DFT results

Q: What does r²SCAN0 give for FeAsCl [Pmn21] (at 2.5 GPa)?
A: The calculated band gap E_g is 2.3 eV.

Q: What does PET-OMat-S (machine-learned potential) give for ScSbSeTe2 [R3m] (remark: doubtful: it includes the strain energy of another functional's geometry)?
A: The E_f is -0.8 eV/atom.